DFT results

Ag₂MgSiTe₄ in I4̄2m | r2SCAN+rVV10 | volume per atom 31 Å3/atom
SrCaMgSbP in Cmc2₁ | r2SCAN+rVV10 | rms displacement of Mg along the a axis at 298 K 0.095 Å | rms vibrational amplitude of Mg in the b direction at 298 K 0.098 Å | root mean square atomic displacement (Mg, ∥ c, 298 K) 0.108 Å | rms displacement of Sb along the a axis at 298 K 0.090 Å | rms vibrational amplitude of Sb in the b direction at 298 K 0.096 Å | root mean square atomic displacement (Sb, ∥ c, 298 K) 0.094 Å
SrMg₃SiN₄ in I4₁/a | DFT-r2SCAN | conduction-band Fröhlich electron–phonon coupling constant 1.60 | stabilisation energy of the electron polaron 83 meV | electron-polaron mass m_pol 0.45 m_e | hole Fröhlich parameter αh 4.57 | hole-polaron binding energy Eb 251 meV | hole polaron effective mass 9.1 m_e
GaSCl in Pmn2₁, calculated at 300 K | r2SCAN+rVV10 | frequency below which phonons contribute 50% of κL 60 cm-1 | frequency below which phonons contribute 90% of κL 152 cm-1